A S_N-Li_Al pair in AlN (charge 0, spin 1/2, about Cs symmetry, nucleus: Al with 4 N at 1.89 to 1.90 Å, 1.89 Å from the atom with the most spin) was studied in DD-PBE0 on HSE06 geometries, where its quadrupole coupling eQVzz/h of ²⁷Al equals 3.69 MHz and its net spin on the atom (in its Voronoi cell) equals -0.004 electrons.
An Y_Al-Mg_Al pair in α-Al₂O₃ (charge 0, spin 1/2, about C1 symmetry, nucleus: Al with 6 O at 1.85 to 1.98 Å, 1.87 Å from the atom with the most spin) was studied in DD-PBE0 on HSE06 geometries, where its quadrupole coupling eQVzz/h of ²⁷Al equals -1.78 MHz and its net spin on the atom (in its Voronoi cell) equals -0.006 electrons.